Simulation summary

Q: What does HSE06 hybrid DFT give for the (001) surface of VOF (P41212) (9.1 Å film)?
A: The magnetic moment is 0.67 μB per atom.

Q: What does DFT (PBEsol) give for the (001) surface of CrP4 (C2/c) (7.9 Å film) (remark: doubtful)?
A: The magnetic moment is 0.11 μB per atom.

Q: What does DFT-LDA give for the (010) surface of Mn2TiS4 (C2/m) (8.2 Å film)?
A: The magnetic moment is 1.05 μB per atom.

Q: What does r2SCAN meta-GGA give for the Pt₃Ni₄ (112̄0) surface (R3m, no. 160) (6.6 Å film)?
A: The magnetic moment is 0.72 μB per atom.

Q: What does rVV10 give for a freestanding sheet of TiCo₂Se₃ (P2₁/m, no. 11) (2 layers)?
A: The magnetic moment is 0.55 μB per atom.

Q: What does HISS give for Rh₈Co (I4/mmm, no. 139) (remark: not the ground state)?
A: The magnetic moment is 0.89 μB per atom.

Task: estimate the HSE06 hybrid DFT result for a (001) film of Nb2Co7 (about 12 Å thick, with Ni for the outermost Co).
Answer: magnetic moment 1.07 μB per atom

Q: What does r2SCAN+D3(BJ) give for MgLa2IrO6 (P21/c)?
A: The magnetic moment is 0.10 μB per atom.

Q: What does BEEF-vdW give for the (010) surface plane of potassium tetrafluoromanganate(III) (P2₁/c, no. 14) (11.5 Å film)?
A: The magnetic moment is 0.67 μB per atom.

Task: estimate the DFT (PBEsol) result for Pd2Rh2Ni (Cm).
Answer: magnetic moment 0.17 μB per atom

Q: What does r2SCAN meta-GGA give for HfZr₂Fe₇Co₂ (C2, no. 5)?
A: The magnetic moment is 1.46 μB per atom.

Q: What does DFT-LDA give for the Ru₇Co (112̄0) surface (P6̄m2, no. 187) (6.7 Å film)?
A: The magnetic moment is 0.14 μB per atom.

Task: estimate the DFT-LDA result for the (110) surface of PuRu (Pm-3m) (9.4 Å film) (remark: doubtful).
Answer: magnetic moment 2.18 μB per atom

Q: What does DFT (PBEsol) give for the La₂ZnIrO₆ (010) surface (P2₁/c, no. 14) (5.7 Å film)?
A: The magnetic moment is 0.10 μB per atom.

Q: What does DFT (PBEsol) give for the MnSnSb₂O₈ (010) surface (Cmmm, no. 65) (6.8 Å film) (remark: not the ground state)?
A: The magnetic moment is 0.39 μB per atom.

Q: What does TM give for dysprosium vanadate (I4₁/a, no. 88)?
A: The magnetic moment is 0.83 μB per atom.